Simulation summary

formula; symmetry; case; method; remark; result
clean (111) surface of copper; -; "surface Cu atom (bonded to 9 Cu, and to C of the adsorbate; 0.2 Å above the adsorbate-free surface's top heavy atom; one of 2 alike) beside the adsorbed product of the step Mo(CO)6 → Mo(CO)5* + CO*, surface concentration Γ = 1.14 nm⁻²"; r2SCAN on r2SCAN+rVV10 geometries; the product may have lower forms; "Cu Bader charge (ground state) 0.06 e; Cu Bader charge (core-hole state, incl. hole charge) 0.55 e"
TiN (titanium nitride); Fm-3m; Cu dopant at an Ti lattice site, cation-plane coherent TB on (111),; DFT (r2SCAN); -; "Bader charge of Cu at the site nearest the fault plane 0.68 e; dNN(Cu), site closest to fault plane 2.234 angstrom; Bader charge on Cu in the bulk-like region far from the fault 0.77 e; dNN(Cu) far from the fault 2.105 angstrom; defect relaxation volume away from the fault, in the bulk-like region 0.4 Å3"